Calculated properties

At the LAK on r²SCAN geometries level, a Ga atom (bonded to 4 O; 3.11 Å from the defect) at interstitial H (charge -1; as a hydroxyl; nearest metals Ga at 2.3 Å, Zn at 2.4 Å, Ga at 2.6 Å, Ga at 3.1 Å and Zn at 3.2 Å) in Ga-Zn-O in the amorphous phase (Ga:Zn at. ratio 5:1) (remark: such values missed their lab check; a learned potential made the glass; metals trap two of the electrons) shows a ⁷¹Ga quadrupole coupling C_Q (eQV_zz/h) of 12.7 MHz.
At the PBEsol (partly with r²SCAN force constants) + T-matrix and Boltzmann transport level, the magnesium interstitial (Mg_i) in rutile GeO2 (charge +2, no free-carrier scattering, 1e20 defects/cm³, averaged over directions) (remark: the same calculation in r2SCAN missed its lab check on dopants that give free carriers; the defect's scattering is probably a little low) shows a suppression of the phonon thermal conductivity at room temperature of 34 % and an additional thermal resistivity at room temperature of 12 m K/kW.
At the vdW-DF2 level, N2 adsorbed on bare Ti-terminated TiN(111) (coverage 1.08 per nm², intact) (remark: the program warned about an electronic state) shows a shortest bond from adsorbate N to surface Ti of 2.05 Å.
According to r²SCAN-D4/SMD//B3LYP-D4, Si(OSiH3)2(OH)–CH3 + NH2O⁻(aq) (Si–C cleavage, low-k SiCOH cluster model) (3 further explicit waters, etchant at 1 mol/L, a second alternative to the lowest path found, associative path) (remark: this method missed its lab check) has a Gibbs energy of activation at 25 °C taken as the largest increase from the reactants or any preceding minimum of 142.9 kJ/mol.
At the DD-RSH-CAM level, Re on Zn's site in Zn4SeS3 in P-43m (an ordered alloy) shows a r_min(Re–S), charge state q = +3 of 2.22 Å, a distance of the Re atom from the lattice site, charge +3 of 0.03 Å, a r_min(Re–S), charge state q = +2 of 2.25 Å, a distance of the Re atom from the lattice site, charge +2 of 0.04 Å, a r_min(Re–S), charge state q = +1 of 2.28 Å and a distance of the Re atom from the lattice site, charge +1 of 0.02 Å.
At the HSE06 on r²SCAN geometries level, InGaZnO4 (R3m) with Pb on 11.1% of the Ga sites (1.4×10²¹ cm⁻³) (crystal with Ga and Zn in separate layers, periodic array of neutral dopants, at the undoped r2SCAN lattice, no spin-orbit coupling) (remark: not checked against measurements) shows a M_tot per dopant of 1 μB, an on-site magnetic moment of lead of 0.31 μB and a magnetic moment on the atoms neighboring Pb of 0.54 μB.
At the PBEsol level, the band of the antisymmetric W-F stretch of F bonded to Ru and W (the higher in wavenumber of 2 such; one mode per cell) at the reacting site after the step WF6 → WF5* + F* on Ru(0001) (clean) (1.0 nm² cell) (remark: the product may have lower forms) shows an average length of the bonds undergoing the stretching vibration of 1.983 Å.
According to r²SCAN with a full core hole, an O atom (neighbours Ga at 1.91 Å (which has 5 O), In at 2.12 Å (6 O), In at 2.22 Å (6 O), In at 2.45 Å (6 O)) in non-crystalline In–Ga–Zn oxide with [In]:[Ga]:[Zn] = 3:2:1 (defect-free, quenched sample 7, 1 eV broadening, energy scale calibrated to ZnO's measured peak) (remark: not checked against measurements; a learned potential made the glass) has an O K-edge XANES peak height (absolute cross section, peak 1 of 3) of 0.86 Mb, a σ_abs at O K-edge peak 2 of 3 of 0.71 Mb and an O K-edge NEXAFS cross section at the 3rd of 3 maxima of 0.70 Mb.
According to LDA on r²SCAN+rVV10 geometries, an unsupported (0001) film of hexagonal (P-3m1) La2O3, 4 cation layers thick (indexed on a 3.9 × 3.9 × 6.1 Å cell, 2×2 cell, with 1 H2O taken up on each face per 53 Å² cell) (remark: not checked against measurements; it may have no barrier to the lower form; sensitive to the arrangement of H; only metastable) has an absolute vacuum-level difference between the two surfaces of 0.00 eV.
At the PBEsol level, BeTe in F-43m (in shear on (111) along [1-10], other stresses relaxed) shows a τ_true(γ = 1.4%) of 0.48 GPa, a τ_true(γ = 3.5%) of 1.20 GPa, a τ_true(γ = 7%) of 2.34 GPa, a τ_true(γ = 10.5%) of 3.39 GPa, a τ_true(γ = 14%) of 4.32 GPa and a τ_true(γ = 17.5%) of 5.11 GPa.
At the TASK on r²SCAN geometries level, cubic BN (F-43m) doped with O on 1.56% of the N sites (1.3×10²¹ cm⁻³) (periodic array of neutral dopants, at the undoped r2SCAN lattice, no spin-orbit coupling) (remark: the same calculation in HSE06 missed its lab check) shows a calculated band-gap change ΔE_g for jellium electron doping of the pure host to the same carrier concentration of -0.031 eV, a conductivity effective mass of the undoped host with an equal electron concentration in jellium of 0.396 m₀ and an unscreened free-carrier plasma energy of the undoped crystal with as many electrons and a uniform neutralising background of 2.15 eV.
At the r²SCAN ΔSCF on r²SCAN+rVV10 geometries level, a C atom (bonded to O and 2 C, and to O of the surface) of intact adsorbed acetone on bare (-111) surface of monoclinic ZrO2 (coverage 0.75 per nm²) (remark: its lab check passed, but had no case like this; a bond of the surface opens) shows an E_B(C 1s) (adsorbate-free surface E_vac = 0, calibrated to one experimental line) of 292.55 eV.